Calculated properties

[r2SCAN] lead cadmium tin sulfide Pb₂CdSnS₄ (R3̄m), at the lattice parameters of Pb₂CdSnSe₄: mean distance to the closest neighbouring atom = 2.977 Å, average distance from the S site to its 6 nearest neighbors = 3.009 Å
[PBEsol] AgPdGa intermetallic (P6̄m2), at the lattice parameters of MgPdGa: mean distance to the closest neighbouring atom = 2.646 Å, average distance from the Ag site to its 14 nearest neighbors = 2.921 Å
[r²SCAN+D3(BJ)] 1T-vanadium diselenide (P3̄m1), (0001) biaxial strain, ε∥ = +1.6%, ε⊥ = 0: mean distance to the closest neighbouring atom = 2.503 Å, minimum first-shell distance around Se = 2.503 Å, distance from selenium to the furthest atom in its first coordination sphere = 2.503 Å
[r2SCAN] magnesium copper indium sulfide MgCu₂In₂S₅ (Cm), (010) biaxial strain, ε∥ = +4.5%, ε⊥ = 0: mean distance to the closest neighbouring atom = 2.433 Å, minimum first-shell distance around In = 2.507 Å, distance from indium to the furthest atom in its first coordination sphere = 2.594 Å
[r2SCAN] wurtzite indium(III) antimonide (P6₃mc), under +3.6% shear between [11̄00] and [0001]: mean distance to the closest neighbouring atom = 2.829 Å, minimum first-shell distance around In = 2.828 Å, distance from indium to the furthest atom in its first coordination sphere = 2.847 Å
[r2SCAN] ruthenium platinum oxide RuPtO₄ (Cmmm), (001) biaxial strain, ε∥ = +2.4%, ε⊥ = 0: mean distance to the closest neighbouring atom = 1.995 Å, minimum first-shell distance around Ru = 1.983 Å, distance from ruthenium to the furthest atom in its first coordination sphere = 1.998 Å
[HSE06] InGaPAs (R3m), (0001) biaxial strain, ε∥ = -4.5%, ε⊥ = 0: mean distance to the closest neighbouring atom = 2.395 Å, minimum first-shell distance around Ga = 2.322 Å, distance from gallium to the furthest atom in its first coordination sphere = 2.403 Å
[r2SCAN] MgSrCu₂ intermetallic (P6₃/mmc), at the lattice parameters of MgLaCu₂: mean distance to the closest neighbouring atom = 2.705 Å, average distance from the Sr site to its 14 nearest neighbors = 3.289 Å
[HSE06] InGa3P2As2 (R3m), +2.25% shear strain between [0001] and [1-100]: mean distance to the closest neighbouring atom = 2.430 Å, minimum first-shell distance around P = 2.370 Å, distance from phosphorus to the furthest atom in its first coordination sphere = 2.549 Å
[PBEsol] HgGeF₆ (R3̄m), at the lattice parameters of HgHfF₆: mean distance to the closest neighbouring atom = 1.900 Å, average distance from the Ge site to its 6 nearest neighbors = 1.833 Å
[r2SCAN] TaRuRhGa intermetallic (F4̄3m), at the lattice parameters of ZrRuRhGa: mean distance to the closest neighbouring atom = 2.713 Å, average distance from the Ta site to its 8 nearest neighbors = 2.713 Å
[r2SCAN] ordered HgS₀.₅Se₀.₅ (I4̄2d) (remark: doubtful: two programs disagree under PBEsol): mean distance to the closest neighbouring atom = 2.597 Å, lattice parameter c = 12.10 Å
[PBEsol] lanthanum oxyfluoride (P4/nmm), at the lattice parameters of PrOF: mean distance to the closest neighbouring atom = 2.360 Å, average distance from the La site to its 9 nearest neighbors = 2.469 Å
[r2SCAN] vanadium diphosphide (C2/m), uniaxial ε_[001] = +1.6%, ε⊥ = 0: mean distance to the closest neighbouring atom = 2.377 Å, minimum first-shell distance around V = 2.428 Å, distance from vanadium to the furthest atom in its first coordination sphere = 3.112 Å
[HSE06] Sr2HgO3 (R-3m): mean distance to the closest neighbouring atom = 2.258 Å, unit-cell parameter a = 3.762 Å, lattice parameter c = 28.15 Å, average distance from the Sr site to its 6 nearest neighbors = 2.564 Å
[r2SCAN] Mg2ZnCu2O5 (Imm2), on the lattice of Mg2ZnCd2O5: mean distance to the closest neighbouring atom = 2.045 Å, average distance from the Cu site to its 4 nearest neighbors = 2.063 Å
[r2SCAN] Co2Si2Ge (P-3m1), on the lattice of Co2Ga2Ge: mean distance to the closest neighbouring atom = 2.333 Å, average distance from the Si site to its 11 nearest neighbors = 2.632 Å
[r2SCAN] KNaSrSn intermetallic (F4̄3m), at the lattice parameters of KNaCaSn: mean distance to the closest neighbouring atom = 3.416 Å, average distance from the Sr site to its 8 nearest neighbors = 3.416 Å
[HSE06] magnesium mercury zinc telluride MgHg₂ZnTe₄ (P3m1), under +2.25% shear between [112̄0] and [0001]: mean distance to the closest neighbouring atom = 2.765 Å, minimum first-shell distance around Te = 2.676 Å, distance from tellurium to the furthest atom in its first coordination sphere = 2.837 Å
[HSE06] ordered Ba₀.₅Ca₀.₅S (R3̄m), (0001) biaxial strain, ε∥ = +1.6%, ε⊥ = 0: mean distance to the closest neighbouring atom = 3.013 Å, minimum first-shell distance around Ca = 2.961 Å, distance from calcium to the furthest atom in its first coordination sphere = 2.961 Å
[r2SCAN] Li7TaO6 (R3), +2.4% uniaxial strain along [0001], other dimensions held: mean distance to the closest neighbouring atom = 1.928 Å, minimum first-shell distance around O = 1.868 Å, distance from oxygen to the furthest atom in its first coordination sphere = 2.080 Å
[PBEsol] 4H-zinc sulphide, (0001) biaxial strain, ε∥ = +3.6%, ε⊥ = 0: mean distance to the closest neighbouring atom = 2.357 Å, minimum first-shell distance around S = 2.355 Å, distance from sulfur to the furthest atom in its first coordination sphere = 2.385 Å
[r2SCAN] Nb2CrMn (Fm-3m), +2% uniaxial strain along [001], other dimensions held: mean distance to the closest neighbouring atom = 2.674 Å, minimum first-shell distance around Cr = 2.674 Å, distance from chromium to the furthest atom in its first coordination sphere = 2.674 Å
[r2SCAN] rubidium tin hydride Rb₂SnH₆ (Fm3̄m), at the lattice parameters of K₂SnH₆: mean distance to the closest neighbouring atom = 2.094 Å, average distance from the Rb site to its 12 nearest neighbors = 2.911 Å